Simulation summary

Au (space group Fm-3m), freestanding (111) thin film (t = 0.71 nm), 3 atomic layers, 300 K, current along [1-21] by RPBE on rescaled r²SCAN geometries (remark: not checked against measurements) -> ballistic-limit G/W (chemical potential shift Δμ = -0.2 eV) 7.51 G₀/nm, ballistic-limit G/W (chemical potential shift Δμ = -0.1 eV) 7.96 G₀/nm, ballistic-limit G/W (chemical potential shift Δμ = +0.1 eV) 8.26 G₀/nm, ballistic-limit G/W (chemical potential shift Δμ = +0.2 eV) 8.04 G₀/nm
Ir (space group Fm-3m), free-standing 3 nm thick (110) film, 22 atomic layers, 300 K, current along [1-10] by PBEsol on rescaled r²SCAN geometries (remark: not checked against measurements) -> ballistic-limit G/W (chemical potential shift Δμ = -0.2 eV) 57.6 G₀/nm, ballistic-limit G/W (chemical potential shift Δμ = -0.1 eV) 58.5 G₀/nm, ballistic-limit G/W (chemical potential shift Δμ = +0.1 eV) 61.6 G₀/nm, ballistic-limit G/W (chemical potential shift Δμ = +0.2 eV) 62.7 G₀/nm